We ran optB88-vdW//r2SCAN+rVV10 on tetrakis(dimethylamido)hafnium adsorbed on a full inhibitor layer of trimethoxy(propyl)silane (bound by Si(nPr)(OMe)3 + H* → SiC5H13O2* + CH4O; 2.8 per nm²), less one molecule per cell, on a-SiO$_{2}$ (4.1 OH/nm²) (lateral cell area: 1.45 nm²) (remark: not checked against measurements; one patch of a glass that a learned potential made; the slab has a lower form) and found that its energy of molecular adsorption, with negative values meaning bound is -1.24 eV. When the reaction MoCl5 → MoCl4* + Cl* at a full inhibitor layer of isopropanol (bound by iPrOH → C3H7O* + ½ H2; 4.0 per nm²), less one molecule per cell, on pristine W(110) (lateral cell area: 1.48 nm²) is calculated with optB88-vdW//r2SCAN+rVV10 (remark: not checked against measurements; its electronic state is in doubt; other bonds change too; the inhibitors move aside, over an unknown barrier), the reaction energy with the products still adsorbed, referenced to the separated reactants is -5.28 eV. We ran transition-state theory on r2SCAN+rVV10 (no better than guessing on published processes) on the initial uptake of bis(ethylcyclopentadienyl)ruthenium after the inhibitor butylphosphonic acid (100 Pa; a full layer wherever it stays) on TiN(111), with a full layer of O in the places of the next N, and H on one O in three versus methylated amorphous SiO2 (a model of SiOCH), with 2.8 Si-CH3 and 1.4 OH per nm² (p$_{precursor}$ = 10 Pa) (remark: this method missed its lab check on sticking probabilities; first steps on ideal surfaces, not a film's selectivity; one patch of a glass that a learned potential made; the slab may have a lower form; this approach missed its lab check on selectivity; uptake on oxidised TiN is rough) and found that its log10(rate on oxidised TiN / rate on SiOCH) at 250 °C is 1.9 and its log10(rate on oxidised TiN / rate on SiOCH) at 350 °C is 1.6. When gaseous CoF(OH) (name: fluoro(hydroxo)cobalt) is calculated with ωB97M-V//ωB97X-D3(BJ), the ground-state spin multiplicity (2S + 1) is 4. We ran r²SCAN on an O atom (bonded to 1 In, 1 Ga and 1 Zn; 3.11 Å from the defect) at interstitial H (charge -1; as H on metal; nearest metals In at 1.7 Å, Ga at 2.5 Å, Ga at 2.6 Å, Zn at 3.2 Å and Ga at 3.3 Å) in a-In–Ga–Zn–O with cation ratio In:Ga:Zn = 2:2:1 (remark: not checked against measurements; a learned potential made the glass; usually not the lowest form at this charge; includes a lasting rearrangement of the glass; without the cell's charged background, about 0.2 eV higher per unit of positive charge; with the core hole its sign may differ) and found that its O 1s XPS binding energy shift (initial-state approximation) referenced to the mean of all O sites in the defect-free film is -0.23 eV and its initial-state O 1s core-level binding energy shift relative to the same atom in the defect-free structure is -0.16 eV. We ran r²SCAN on $\mathrm{F_{i}}$ migration in NbAl$_{3}$ [I4/mmm] (at the highest-energy saddle point for 3D diffusion, F coordinated by 1 Al) and found that its vibrational quantum of F for the lower of two modes orthogonal to the reaction coordinate (rigid host) is 53 meV and its vibrational quantum of F for the higher of two modes orthogonal to the reaction coordinate (rigid host) is 71 meV. When Cl atom elimination from IrCl(CO)$_{2}$ upon gas-phase electron capture to leave the Ir(CO)$_{2}$⁻ anion is calculated with CCSD(T)//ωB97X-D3(BJ) (remark: not checked against measurements), the thermodynamic threshold energy at 0 K is 1.78 eV. When N at the Σ11 (113)[1-10] symmetric tilt grain boundary in fcc Ir (1.17 solute atoms per nm²) is calculated with r²SCAN (remark: this method missed its lab check), the minimum segregation energy over all sites, relative to the most stable bulk Ir site (negative if bound) is -0.50 eV. We ran harmonic transition-state theory on RPBE//rev-vdW-DF2 on the reaction AlH(CH3)2* → AlH(CH3)* + CH3* on Al/Ni-terminated NiAl(110) precovered with 12.8 Al per nm² (0.94 nm² cell) (remark: the surface itself rearranges) and found that its decadic logarithm of the forward rate coefficient in s⁻¹ at 200 °C is 10.7, its decadic logarithm of the forward rate coefficient in s⁻¹ at 300 °C is 11.0, its decadic logarithm of the forward rate coefficient in s⁻¹ at 400 °C is 11.3 and its log10 γ at 300 °C, γ = reaction probability per gas-surface collision is -0.3. We ran HSE06 on r2SCAN+rVV10 geometries on P21/c-phase Hf$_{0.5}$Zr$_{0.5}$O$_{2}$ doped with aluminum (6.25% of cations), with oxygen vacancies on 1.56% of oxygen sites for charge compensation and on another 3.12% without compensation (unstressed, disorder represented by a single Hf$_{15}$Zr$_{15}$Al$_{2}$O$_{61}$ quasirandom cell) (remark: not checked against measurements) and found that its energy of the highest filled state with respect to the polar Pca2_1 phase's, with the anions as the alignment reference is 0.36 eV and its E$_{CBM}$ − E$_{CBM}$(polar Pca21 phase), aligned at the anions is -0.11 eV. When an interstitial N2 molecule in amorphous Ga-Zn oxide (Ga:Zn = 1:5) (mean over sites beside voids, Fermi level at the conduction band minimum, against N2 gas) is calculated with HSE06 (relaxed in HSE06) (remark: a learned potential made the glass; not checked against measurements; without dispersion), the formation energy at charge 0 is 1.12 eV. When gaseous GeOBr (name: bromooxogermanium) is calculated with ωB97M-V without VV10//ωB97X-D3(BJ) (remark: not checked against measurements), the α$_{iso}$ (static, electronic) is 8.91 Å3. We ran CCSD(T)//ωB97X-D3(BJ) on the gas-phase ion-pair formation e⁻ + HNEtMe → CH3NHCHCH3⁺ + H⁻ + e⁻ (parent molecule: ethylmethylamine) (remark: not checked against measurements) and found that its thermodynamic threshold energy at 0 K is 8.45 eV. We ran PBEsol ΔSCF on r2SCAN geometries on interstitial C next to interstitial O in 4H-SiC [P63mc] (4H polytype, charge +2, on the C site with 4 Si at 1.88 to 1.90 Å, atom: O with 1 C at 1.47 Å and 2 Si at 1.67 to 1.73 Å, part of the defect) (remark: such values missed their lab check) and found that its O 1s core-level binding energy shift relative to substitutional O on the C site in charge state +2 is 0.14 eV. We ran harmonic transition-state theory on optB88-vdW//rev-vdW-DF2 on Si(CH₃)(OH)(ads) → SiCH₃(ads) + OH(ads) on Mo(110) (remark: the same calculation in rev-vdW-DF2 missed its lab check on barriers) and found that its decadic logarithm of the forward rate coefficient in s⁻¹ at 200 °C is 11.1, its decadic logarithm of the forward rate coefficient in s⁻¹ at 300 °C is 11.5, its decadic logarithm of the forward rate coefficient in s⁻¹ at 400 °C is 11.7 and its 300 °C reverse rate constant per site at unit coverages, log10(k/s⁻¹) is 4.8. When the antimony–gold neutral-atom pair in isolation (lowest electronic state found, head-on collision, vs. center-of-mass energy) is calculated with scalar-relativistic CCSD(T) (remark: not checked against measurements), the minimum interatomic separation R$_{min}$ in a collision at 1 eV is 2.002 Å, the minimum interatomic separation R$_{min}$ in a collision at 3 eV is 1.914 Å, the minimum interatomic separation R$_{min}$ in a collision at 10 eV is 1.747 Å, the minimum interatomic separation R$_{min}$ in a collision at 30 eV is 1.537 Å, the minimum interatomic separation R$_{min}$ in a collision at 100 eV is 1.277 Å and the minimum interatomic separation R$_{min}$ in a collision at 300 eV is 1.025 Å.